{"formula": "A15 V3As", "observed": "band gap 0 eV (A15, a metal, no gap)", "xc": "LDA", "calculated band gap [eV]": 0.00}
{"formula": "Ni2PtCo", "sg": "I-4m2", "xc": "PBEsol", "density of states within about 0.4 eV of the Fermi level [states/eV per atom]": 1.300, "spin polarisation near the Fermi level [%]": -51.45, "largest spin moment on one atom [μB]": 1.823}
{"formula": "InAgAu2", "sg": "I-4m2", "xc": "PBEsol", "calculated band gap [eV]": 0.00}
{"formula": "SnNi4U", "sg": "F-43m", "observed": "a = 6.984 Å (MgCu4Sn type)", "xc": "PBEsol", "lattice constant a [Å]": 6.945}
{"formula": "Zn2CoMn", "sg": "P4mm", "case": "neutral cobalt-site vacancy (VCo), supercell of 32 atoms", "xc": "PBEsol+DMFT", "largest lasting moment of a d shell in the paramagnet [μB]": 3.388, "largest instantaneous moment of a d shell [μB]": 3.566}
{"formula": "AuAgRh2Ba4N2", "sg": "I4/mmm", "xc": "LDA", "density of states within about 0.4 eV of the Fermi level [states/eV per atom]": 0.379, "energy of mixing from Ba2RhAgN and Ba2RhAuN in the P4/mmm structure [meV/atom]": -0.343}
{"formula": "YScSe2", "sg": "P-3m1", "case": "neutral Sc-on-Y antisite, 36-atom cell, from the pure elements", "xc": "PET-OMAD-S (machine-learned potential)", "defect formation energy [eV]": 0.34}
{"formula": "SnCo3Ta2", "sg": "P63/mmc", "case": "(10-10) facet, 8.6 Å thick film", "xc": "r²SCAN", "work function [eV]": 4.49}